NHN* → N$_2$* + H* on Ir(100); rev-vdW-DF2; N-H distance in the transition state (breaking bond): 1.41 Å; magnitude of the transition state's imaginary frequency (rigid slab): 1164 cm-1; net Bader charge on the adsorbate in the transition state: -0.70 e; zero-point correction to the forward barrier: -0.17 eV
amorphous InGaZnO_x (In/Ga/Zn molar ratio 2/1/2), O atom (bonded to 2 In and 2 Ga at 1.89 to 2.48 Å), undefected host, quenched structure no. 7; HSE06 on r2SCAN geometries (remark: such values missed their lab check; a learned potential made the glass); quadrupole coupling C_Q of ¹⁷O: 2.01 MHz
CH$_3$OH* → CH$_3$* + OH* step on chd-precovered Ru(10$\bar{1}$5) (1.2 chd nm⁻²), 1.69 nm² cell, chd: 1,3-cyclohexadiene; harmonic transition-state theory on rev-vdW-DF2 (remark: this method missed its lab check on clean surfaces' barriers); log10 of the forward rate constant in s⁻¹ (200 °C): -0.8; log10 of the forward rate constant in s⁻¹ (300 °C): 1.7; log10 of the forward rate constant in s⁻¹ (400 °C): 3.5; log10 of the backward rate constant in s⁻¹ (300 °C, per site at unit coverages): -9.8; log10 of the reaction probability per collision from the gas (300 °C, if the layer doesn't block it): -7.8
SiI$_3$CH$_2$CHCH$_2$* → SiI$_2$CH$_2$CHCH$_2$* + I* on the Ni/Si-terminated NiSi(010) surface (lattice parameters b < a < c); RPBE//rev-vdW-DF2; activation barrier from the adsorbed reactant: 0.26 eV; energy of the transition state relative to the gas-phase reactant: -0.28 eV